DFT results

Q: What does r2SCAN+rVV10 give for Cu5 Sb3 Sn1 (Imm2)?
A: The net magnetic moment is 0.00 μB/atom.

Task: estimate the PBE result for Ga1 Mg1 Pt1 Sc1 (F-43m).
Answer: net magnetic moment 0.00 μB/atom

Task: estimate the r2SCAN result for Zn(HCO2)2 (P21/c).
Answer: density 2.86 g/cm³ and cohesive energy 4.70 eV/atom

Task: estimate the r2SCAN result for CsRh2As2 (I4/mmm).
Answer: density 6.73 g/cm³, energy above competing phases -150 meV/atom and states at Fermi level 0.29 per eV per atom

Task: estimate the r2SCAN, from the optical spectrum result for S4 Ti3 (P6_3/m).
Answer: plasma energy of the free electrons 1.84 eV

Task: estimate the r2SCAN+rVV10 result for Tl4SrV2O8 (I41/a).
Answer: lowest optical vibration at Γ 31 cm⁻¹ and highest vibration at Γ, with the longitudinal shift 854 cm⁻¹

Task: estimate the HSE06 result for Bi1 Cs1 O1 Se1 (P4/nmm).
Answer: theoretical band gap 1.36 eV

Task: estimate the r2SCAN+rVV10 result for TiVO2(OH)4 (C2).
Answer: formation energy -2.01 eV/atom

Task: estimate the r2SCAN result for Ni1 P8 Ti1 (P-31c).
Answer: net magnetic moment 0.00 μB/atom

Q: What does derived from perturbation theory for the dielectric response (r2SCAN) give for Ca1 Cl2 O4 (Ccce)?
A: The birefringence within the layers is 0.001.

Q: What does PBEsol give for Bi2CdS4 (Fd-3m)?
A: The electronic permittivity is 10.19, the lowest optical vibration at Γ is 27 cm⁻¹ and the highest vibration at Γ, with the longitudinal shift is 315 cm⁻¹.

Q: What does r2SCAN+rVV10 give for O3 Pb1 Sr2 (Imm2)?
A: The density is 6.92 g/cm³ and the cohesive energy is 5.02 eV/atom.

Task: estimate the PBEsol result for Pb3 S1 Se3 Tl1 (Pm-3m).
Answer: logarithmic mean energy of the phonons that couple 7.2 meV, London penetration depth without defects 122 nm, coherence length without defects 63 nm, spread of the superconducting gap over the Fermi surface 112 % and product of λ and the phonons' mean square energy 67 meV²

Task: estimate the r2SCAN result for Ca1 In6 Sn1 (Fm-3m).
Answer: share of sunlight that a flat surface absorbs 13 %, plasmonic quality −ε1/ε2 at 633 nm 1.83, reflectance at 633 nm 86 %, transmittance of daylight through a film 10 nm thick 16 %, contrast of the reflectance between polarisations at 633 nm 0 points and mean ε2 of the transitions between bands from 800 to 2500 nm 93.2

Task: estimate the r2SCAN+rVV10 result for Br3 Na1 Nb2 O4 (Cmm2).
Answer: density 4.42 g/cm³ and cohesive energy 5.27 eV/atom

Task: estimate the HSE06 result for S1 Se1 Sn2 (Pmn2_1).
Answer: theoretical least direct gap 1.40 eV

Q: What does r2SCAN+rVV10 give for Rb2HfI6 (P4/mnc)?
A: The hole mass in the heaviest direction is 1.69 mₑ, the holes' distance to the next band at their edge is 0.00 eV, the electrons' least distance to the next band, among the states near their edge is 0.00 eV, the holes' least distance to the next band, among the states near their edge is 0.00 eV, the distance from the electrons' edge to the other spin's is 0.00 eV and the distance from the holes' edge to the other spin's is 0.00 eV.

Task: estimate the r2SCAN result for Ag1 S2 Sc1 (R3m).
Answer: formation energy -1.43 eV/atom

Q: What does r2SCAN give for Li2 Nb1 O6 Sb1 (C2)?
A: The formation energy is -2.25 eV/atom.

Task: estimate the r2SCAN result for Ge1 H2 Rh1 Y1 (P6_3/mmc).
Answer: net magnetic moment 0.00 μB/atom

Q: What does r2SCAN give for In1 Sr2 Tl5 (Amm2)?
A: The density is 9.04 g/cm³, the energy above competing phases is 32 meV/atom, the cohesive energy is 2.39 eV/atom and the states at Fermi level is 0.54 per eV per atom.

Task: estimate the rev-vdW-DF2 result for H2O (Cmc21).
Answer: formation energy -1.04 eV/atom
In experiments on H2O (ice, P63/mmc), the formation enthalpy is -292.72 kJ/mol (298 K).

Q: What does r2SCAN+rVV10 give for chalcopyrite CuAlTe2?
A: The volume is 27.1 Å³/atom.

Task: estimate the vdW-DF3-opt2 result for ScTeCl (Cmcm).
Answer: formation energy -1.70 eV/atom

Task: estimate the r2SCAN, for the best-conducting or the mean polarisation result for MgNiGa5 (P4/mmm).
Answer: energy of the lowest plasmon for the best-conducting or the mean polarisation 14.29 eV

Q: What does r2SCAN give for Al2 Mg1 Pt1 (Fm-3m)?
A: The net magnetic moment is 0.00 μB/atom.

Q: What does r2SCAN+rVV10 give for Cl6 Pb2 Sn1 (P2_1/c)?
A: The formation energy is -1.38 eV/atom.

Task: estimate the PBEsol result for B2 Ba1 Rh1 Ru1 (I-4m2).
Answer: phonon-limited resistivity at 300 K 53.2 μΩ cm

Task: estimate the r2SCAN+rVV10 result for chalcopyrite AgGaTe2.
Answer: mean electron effective mass 0.09 m_e

Q: What does r2SCAN+D4 give for Br3 Cl4 Ga1 Te1 (P3)?
A: The volume is 37.3 Å³/atom.

Task: estimate the r2SCAN result for Al1 F6 Mg1 Na1 (Imma).
Answer: volume 13.6 Å³/atom

Q: What does isotropic Eliashberg theory in r2SCAN give for As2 Li2 Pd1 (I4_1/amd)?
A: The superconducting temperature by isotropic Eliashberg theory is 2.1 K.